Computed values

* P_S in free-standing monolayer 2H-MoS2 under 2% biaxial compressive strain: DFT-HSE06 (remark: such sites, shapes and spins missed their lab check) distance from the P atom to its nearest neighbour, Mo (charge -1) 2.42 Å, Bader charge of the P atom (charge -1) -0.42 e